Calculated properties

Compound, Case, Theory, Remark, "Maximum possible log10 k∞ at 200 °C, k∞ in s⁻¹", "Maximum possible log10 k∞ at 300 °C, k∞ in s⁻¹", "Maximum possible log10 k∞ at 400 °C, k∞ in s⁻¹"
gas-phase reaction [Zr(NH2)4]2 → 2 Zr(NH2)4, -, a collision-limit estimate on ωB97M-V//PBE0-D3(BJ), not checked against measurements, 3.2, 6.3, 8.5
gas-phase reaction V(OSiMe3)4 → V(OSiMe3)3 + OSiMe3, -, a collision-limit estimate on ωB97M-V//PBE0-D3(BJ), not checked against measurements, -22.0, -14.3, -9.0
gas-phase reaction BMe2(OAc) → BMe2 + OAc, -, a collision-limit estimate on PBE0-D3(BJ), not checked against measurements, -38.3, -28.0, -20.8
the gas-phase reaction MoCl5(SH) → MoCl5 + SH, -, a collision-limit estimate on r2SCAN-D4//PBE0-D3(BJ), not checked against measurements, 6.7, 8.7, 10.0
the gas-phase reaction SiH3(GeH3) → SiH3 + GeH3, -, a collision-limit estimate on PBE0-D3(BJ), not checked against measurements, -14.9, -9.2, -5.3
gas-phase reaction Ga(mmp) → Ga + mmp, mmp: 1-methoxy-2-methyl-2-propoxo, a collision-limit estimate on r2SCAN-D4//PBE0-D3(BJ), not checked against measurements, -27.7, -19.9, -14.4
the gas-phase reaction GeH2F2 → GeHF2 + H, -, a collision-limit estimate on ωB97M(2)//PBE0-D3(BJ), not checked against measurements, -21.7, -14.9, -10.1
the gas-phase reaction Si(iPr)Cl3 → SiCl3 + iPr, -, a collision-limit estimate on ωB97M-V//PBE0-D3(BJ), not checked against measurements, -21.0, -13.8, -8.8
the gas-phase reaction ReCp(CO)2(PMe3) → ReCp(CO)2 + PMe3, -, a collision-limit estimate on ωB97M(2)//PBE0-D3(BJ), not checked against measurements, -14.7, -8.7, -4.6
gas-phase reaction In(dmae)3 → In(dmae)2 + dmae, dmae: 2-dimethylaminoethoxo, a collision-limit estimate on ωB97M(2)//PBE0-D3(BJ), not checked against measurements, -17.2, -10.4, -5.6
gas-phase reaction Co(dmae)2 → Co(dmae) + dmae, dmae: 2-dimethylaminoethoxo, a collision-limit estimate on PBE0-D3(BJ), not checked against measurements, -26.3, -17.7, -11.8
the gas-phase reaction ZrFCl3 → ZrCl3 + F, -, a collision-limit estimate on ωB97M(2)//PBE0-D3(BJ), not checked against measurements, -52.4, -40.3, -31.9